At the r2SCAN+D3(BJ) level, the AlTi4 (100) surface (Imma, #74) (d_slab = 8.8 Å) shows a work function of 4.33 eV.

At the r2SCAN meta-GGA level, the (100) surface of CaSn4Se6 (Cmm2) (8.7 Å film) shows a work function of 4.89 eV.